Computed values

Crystal, Space group, System, Method, Remark, Polaron binding energy [eV]
CuNiSbS3, P212121, self-trapped electron polaron, DFT-r2SCAN, no self-trapped carrier was found, 0.00
antifluorite beryllium carbide, -, self-trapped electron polaron, DFT-r2SCAN, no self-trapped carrier was found, 0.00
Cd3O2S, Cc, self-trapped hole, DFT-r2SCAN, no self-trapped carrier was found, 0.00
BaCu2Se2, Pnma, self-trapped hole, DFT-r2SCAN, no self-trapped carrier was found, 0.00